DFT results

1. Nd2Rh3Al9 (Cmcm), (110) surface: DFT (r2SCAN) surface formation energy 1.67 J/m²
2. MgFe6Ge6 (P6/mmm, #191), (10-10) face: DFT (r2SCAN) surface formation energy 1.29 J/m²